crystal; symmetry; theory; remark; ΔE_f [eV per atom]
InGaSb₂; P3m1, #156; LDA; doubtful: it includes the strain energy of another functional's geometry; -0.05